r2SCAN meta-GGA gives a neutral La vacancy (site 2 of 2) in La8Ge5As (space group I-4) (28-atom cell) a density of states within about 0.4 eV of the Fermi energy of 0.504 states/eV per atom.